DFT results

| compound | space group | system | theory | remark | highest optical phonon frequency at Γ [cm⁻¹] |
|---|---|---|---|---|---|
| Ag2Zn2AlGaTe6 | P1, #1 | - | PET-MAD-S 1.6 (machine-learned potential) | without LO-TO splitting | 311 |
| AlB2-type ZrB2 | - | +3% shear strain between [0001] and [1-100] | HISS | without LO-TO splitting | 828 |
| N3SO2F | Cc, #9 | at 1.5 GPa | rVV10 | without LO-TO splitting | 2175 |
| BeCdSn2Bi4 | I-4, #82 | - | r2SCAN | without LO-TO splitting | 409 |
| β-Al2TiO5 | Cmcm, #63 | +2% uniaxial strain along [001] | r2SCAN | without LO-TO splitting | 886 |
| TaPtS3Se | P3m1 | - | HSE06+D3(BJ) | without LO-TO splitting | 378 |
| Ti2Pb | Cmcm | - | PBEsol | without LO-TO splitting | 253 |
| Mg2Sc2MoWO8 | C2/m, #12 | - | PET-OMat-S (machine-learned potential) | not the ground state; doubtful: it relaxed to a cell whose proportions differ from the given one's by over 8%; without LO-TO splitting | 584 |
| L12 MnNi3 | - | -0.8% biaxial strain in the (001) plane | HSE06 | without LO-TO splitting | 295 |
| Zr3ScAg4 | I4mm | - | PBEsol | without LO-TO splitting | 233 |
| Sc2PN | P4/mmm, #123 | at 4.5 GPa | optB88-vdW | without LO-TO splitting | 467 |
| NiB | Cmcm | -4.5% uniaxial strain along [010] | r2SCAN | without LO-TO splitting | 818 |
| MgFePt2 | P4/mmm, #123 | +1% biaxial strain in the (001) plane, other dimensions held | HSE06 | without LO-TO splitting | 290 |
| KSnH | Ama2, #40 | -3% biaxial strain in the (001) plane | LDA | doubtful: it relaxed to a cell whose proportions differ from the given one's by over 8%; without LO-TO splitting | 1512 |
| AgCuVSO3 | P1, #1 | - | MACE-MPA-0 (machine-learned potential) | without LO-TO splitting | 776 |
| Ni8N | Fm-3m, #225 | - | r2SCAN | without LO-TO splitting | 572 |